We ran r2SCAN meta-GGA on the recoil ejection of SiBr from the surface of bromine-modified silicon (100) (starting surface: clean, p(2×2) asymmetric dimers, amount added: 3.4 atoms/nm²) (T = 0 K, supercell area 1.18 nm², outward normal recoil of the whole SiBr species, with its Si atom 2.08 Å deeper than the topmost atom and 3 Si–Si bonds to the surface) (remark: this method missed its lab check on differences between elements' cohesive energies) and found that its frozen-atom removal energy (to take neutral SiBr far away with every atom frozen) is 6.13 eV.